Calculated properties

SiI₃ adsorbed on the (131) surface of C54-phase TiSi₂ with mixed Si/Ti termination (lattice parameters a < b < c) by rev-vdW-DF2 (remark: some starts fell apart, so it may be short-lived) → smallest bond length between I of the adsorbate and Ti of the surface 2.71 angstrom, smallest bond length between Si of the adsorbate and Ti of the surface 2.54 angstrom, shortest bond from adsorbate Si to surface Si 2.85 angstrom, maximum I-Si bond length within the adsorbate 2.92 angstrom